Computed values

Within a switching path (energies and Berry phases in r2SCAN+rVV10), KCuF4 (Cmc21) is found to have an ideal switching field of 10.4 MV/cm.